Calculated properties

r²SCAN ΔSCF predicts that the complex formed by Be on the B site and Si on the B site (BeB–SiB) in zinc-blende BN (charge 0, atom: Si with 4 N at 1.65 to 1.69 Å, part of the defect) (remark: such values missed their lab check; the frozen core may make Si's shifts 10 to 20% too large) has a Si 2p XPS chemical shift vs. Si on the B site (q = +1) of -0.81 eV, an initial-state component of the Si 2p XPS chemical shift, referenced to silicon substituting for boron in the +1 charge state of -0.81 eV and a Si 2p XPS shift due to final-state effects (referenced to silicon substituting for boron in the +1 charge state) of 0.00 eV.
r²SCAN ΔSCF on HSE06 geometries gives a Si atom (bonded to 4 O at 1.58 to 1.64 Å; 3.9 Å from the defect's centre; 0.5 Å into the amorphous SiO2 from the interface) at interstitial H (charge +1; 1.0 Å into the amorphous SiO2 from the interface) in a stack of orthorhombic Hf0.5Zr0.5O2(100) film on an amorphous SiO2 substrate (remark: atoms' shifts narrowly missed their lab check; one small model of the interface; the alloy is an ordered stand-in; the frozen core made Si's shifts 12% too large in test molecules) a Si 2p chemical shift from the average binding energy in the bulk-like region of the amorphous SiO2 in the absence of the defect of -0.57 eV.
HSE06 ΔSCF on r²SCAN geometries predicts that the complex formed by La on the Hf site and P on the Si site (LaHf–PSi) in zircon-type HfO4Si (charge -2, atom: Si with 4 O at 1.67 to 1.71 Å and 1 P at 2.30 Å, 2.3 Å from the defect) (remark: such values missed their lab check; the frozen core may make Si's shifts 10 to 20% too large) has a Si 2p BE shift vs. pristine crystal of -0.79 eV.
HSE06 ΔSCF predicts that a Si atom (bonded to 1 H at 1.60 Å, 1 O at 1.61 Å and 2 Si at 2.29 to 2.33 Å; bonded to the added H; 1.2 Å into the Si from the interface) at interstitial H (charge +1; 1.7 Å into the Si from the interface) in a stack of SiO2/Si(110) interface (remark: atoms' shifts narrowly missed their lab check; one small model of the interface; the frozen core made Si's shifts 12% too large in test molecules) has a Si 2p CLS vs. the average BE inside defect-free Si of 2.08 eV.
PBEsol ΔSCF on HSE06 geometries gives a Si atom (bonded to 4 C at 1.87 to 1.93 Å; 3.0 Å from the defect's centre; 3.8 Å into the 4H-SiC from the interface) at a Si vacancy (charge +1; spin moment 1 μB; 2.2 Å into the 4H-SiC from the interface) in a stack of SiO2 on a 4H-SiC(11-20) substrate (remark: atoms' shifts narrowly missed their lab check; one small model of the interface; the mean of any spin-split line; includes a wider rearrangement of the stack; atoms move off their sites; the frozen core made Si's shifts 12% too large in test molecules) a Si 2p BE shift vs. the same atom without the defect of 0.46 eV.
r²SCAN ΔSCF on HSE06 geometries predicts that a Si atom (bonded to 1 H at 1.67 Å and 4 Si at 2.34 to 2.47 Å; bonded to the added H; 6.5 Å into the Si from the interface) at interstitial H (charge -1; 7.4 Å into the Si from the interface) in a stack of Si4O5N2/Si(001) interface (remark: atoms' shifts narrowly missed their lab check; one small model of the interface; the frozen core made Si's shifts 12% too large in test molecules) has a Si 2p CLS vs. the average BE inside defect-free Si of -0.47 eV.
LAK ΔSCF on r²SCAN geometries predicts that a Si atom (bonded to 2 O at 1.63 to 1.71 Å, 1 N at 1.76 Å and 1 Si at 2.56 Å; 1.4 Å from the defect's centre; 2.0 Å into the amorphous SiO2 from the electrode's outer plane) at an O vacancy (2.0 Å into the amorphous SiO2 from the electrode's outer plane) in a stack of amorphous SiO2 sandwiched between TiN(001) electrodes with 1.7 additional O atoms/nm² (remark: atoms' shifts narrowly missed their lab check; one small model of the interface; the shift's zero is unsure by a few tenths of an eV; the frozen core made Si's shifts 12% too large in test molecules) has an E_B(Si 2p) − ⟨E_B⟩(Si 2p in defect-free amorphous SiO2, 3–5.5 Å from the metal) of -1.35 eV.
HSE06 ΔSCF on r²SCAN geometries gives the complex formed by Mg on the Si site and a Si-on-N antisite (MgSi–SiN) in beta-N4Si3 (charge -1, on the N site with 3 Si at 1.73 Å, atom: Si with 2 N at 2.11 to 2.71 Å, 2 Si at 2.18 to 2.19 Å and 1 Mg at 2.50 Å, part of the defect) (remark: such values missed their lab check; the frozen core may make Si's shifts 10 to 20% too large) a Si 2p BE shift vs. pristine crystal of -4.21 eV.
PBEsol ΔSCF on r²SCAN geometries gives Mg on Ga's site next to Si on Ga's site in zinc-blende GaP in F-43m (charge 0, atom: Si with 4 P at 2.24 to 2.29 Å, part of the defect) (remark: such values missed their lab check; one k-point can split like atoms by about 0.3 eV; the frozen core may make Si's shifts 10 to 20% too large) a Si 2p XPS chemical shift vs. Si on the Ga site (q = +1) of -0.32 eV.
HSE06 ΔSCF on HSE06+D3(BJ) geometries gives a Si atom (bonded to 3 O at 1.63 to 1.65 Å and 1 Si at 2.43 Å; 1.4 Å from the defect's centre; 7.1 Å into the amorphous SiO2 from the interface) at an O vacancy (charge 0; 7.6 Å into the amorphous SiO2 from the interface) in a stack of a-SiO2 on monolayer MoS2 (remark: atoms' shifts narrowly missed their lab check; one small model of the interface; the frozen core made Si's shifts 12% too large in test molecules) a Si 2p chemical shift from the average binding energy in the bulk-like region of the amorphous SiO2 in the absence of the defect of -0.66 eV.
HSE06 ΔSCF on r²SCAN geometries predicts that the complex formed by a Se substitutional and Ni in an interstitial position (Se_Si–Ni_i) in Si (charge 0, atom: Si with 3 Si at 2.33 to 2.35 Å and 1 Se at 2.48 Å, 2.5 Å from the defect) (remark: such values missed their lab check; one k-point can split like atoms by about 0.3 eV; the frozen core may make Si's shifts 10 to 20% too large) has a Si 2p BE shift vs. pristine crystal of 0.26 eV.
PBEsol ΔSCF on HSE06 geometries gives a Si atom (bonded to 1 F at 1.62 Å and 3 Si at 2.34 to 2.37 Å; bonded to the added F; 1.0 Å into the Si0.75Ge0.25 from the interface) at a Si dangling bond (backed by three Si, a centre of the Pb family) with added F (charge 0; 0.3 Å into the Si0.75Ge0.25 from the interface) in a stack of SiO2-capped Si0.75Ge0.25(110) pseudomorphically strained to silicon (remark: atoms' shifts narrowly missed their lab check; one small model of the interface; the frozen core made Si's shifts 12% too large in test molecules) a Si 2p CLS vs. the mean BE in the defect-free Si0.75Ge0.25 interior of 0.85 eV, a ΔE_init(Si 2p) relative to the mean binding energy inside defect-free Si0.75Ge0.25 of 0.43 eV and a final-state shift ΔE_fin(Si 2p) relative to the defect-free Si0.75Ge0.25 interior mean of 0.42 eV.
HSE06 ΔSCF gives a Si atom (bonded to 4 C at 1.86 to 1.91 Å; 3.6 Å from the defect's centre; 3.3 Å into the 4H-SiC from the interface at the Si face (0001) of 4H-SiC) at interstitial H (charge -1; 5.2 Å into the 4H-SiC from the interface at the Si face (0001) of 4H-SiC) in a stack of Al2O3 on 4H-SiC(0001) (remark: atoms' shifts narrowly missed their lab check; one small model of the interface; the frozen core made Si's shifts 12% too large in test molecules) a Si 2p BE shift (reference: mean peak position inside defect-free 4H-SiC) of -0.38 eV.
PBEsol ΔSCF on r²SCAN geometries gives the complex formed by a C-on-Si antisite and S on the C site (CSi–SC) in 4H-CSi (4H polytype, charge 0, on the C site with 4 Si at 1.88 to 1.90 Å and the Si site with 4 C at 1.88 to 1.89 Å, atom: Si with 3 C at 1.85 Å and 1 S at 2.14 Å, 2.1 Å from the defect) (remark: such values missed their lab check; the frozen core may make Si's shifts 10 to 20% too large) a Si 2p XPS chemical shift vs. the equivalent site in the defect-free crystal of 0.42 eV and a Si 2p core-level binding energy shift relative to the average over Si sites in the perfect crystal of 0.44 eV.